Calculated properties

ωB97M-V//r2SCAN+rVV10 run on amorphous SiO2 with 4.1 OH per nm², reaction O-H* + MoO2Cl2 → O-MoO2Cl* + HCl at a full inhibitor layer of phenylphosphonic acid (bound by PhPO3H2 + OH* → PC6H6O3* + H2O; 3.4 per nm²), less one molecule per cell,, 1.45 nm² cell (remark: not checked against measurements; one patch of a glass that a learned potential made; the slab has a lower form) finished: TS energy relative to separated reactants = -0.05 eV, reaction barrier from the adsorbed state = 1.43 eV, ΔE_rxn (separated reactants → adsorbed products) = -0.10 eV, reaction energy from the separated reactants to the separated products = -0.06 eV
r2SCAN+rVV10 run on a-HfO₂ (6.7 OH/nm²), reaction C6H15Si* + H2O → C6H16OSi + H* at a full inhibitor layer of butyl(dimethylamino)dimethylsilane (bound by SiMe2(nBu)(NMe2) + H* → SiC6H15* + C2H7N; 2.5 per nm²), 1.19 nm² cell (remark: this method missed its lab check on layers' densities and losses; one patch of a glass that a learned potential made; other bonds change too) finished: reaction energy from the separated reactants to the separated products = 1.06 eV, product desorption energy = 1.26 eV
transition-state theory on r2SCAN+rVV10 run on bare TiN(100), reaction MoO2Cl2 → MoO2Cl* + Cl* at a full inhibitor layer of 1,2-ethanedithiol (bound by ethanedithiol → C2H5S2* + ½ H2; 3.4 per nm²), less one molecule per cell,, 1.78 nm² cell, gas at 10 Pa (remark: not checked against measurements; an unconfirmed saddle; other bonds change too; the product can fall back, so it assumes a further step that takes 1 s; the reference layer relaxed to a lower form; with estimated vibrations) finished: log10 of net reaction events per site per second at 250 °C, disregarding competing reactions = 3.1, log10 of net reaction events per site per second at 400 °C, disregarding competing reactions = 3.2, log10 of net reaction events per site per second at 550 °C, disregarding competing reactions = 2.8